Calculated properties

CsO3Cl (No. 11), substitutional Se impurity at the Cl site (Se(Cl)), 25% Se substitution | PBEsol | net spin magnetic moment per cell 1 μB | largest local spin magnetic moment μ_spin 0.199 μB
LiSbSe2 (No. 8), (010) slab, film 11.2 angstroms in thickness | LDA | γ_surf 0.29 J/m^2
D023-ZrGa3 (No. 139), (100) slab, film 6.0 angstroms in thickness | r2SCAN | WF 4.29 eV
MoC (No. 194) | PBEsol | DOS near EF (about ±0.2 eV) 0.377 states/eV per atom | mean Fermi velocity ⟨vF⟩ 3.641 10⁵ m/s
CuAg7Cd4 (No. 164) | PBE (remark: doubtful: the cell and its end members may not have kept one structure) | mixing enthalpy with respect to P63/mmc Cu2Cd and P63/mmc Ag2Cd 3.251 meV atom⁻¹
SnSiO4 (No. 4) | rSCAN (remark: doubtful: it includes the strain energy of another functional's geometry) | E_form -2.25 eV/atom
Mn4Si3Ge (No. 146), substitutional As impurity at the Si site (As(Si)), 16.7% As substitution | AM05 (remark: doubtful: the average over energy may be far from the value at the Fermi level itself, and can even change the other way) | spin polarisation in the vicinity of the Fermi level -15.57 %
cubic KBH4 (No. 216), (110) slab, film 9.4 angstroms in thickness | PBE | smallest interatomic separation 1.227 Å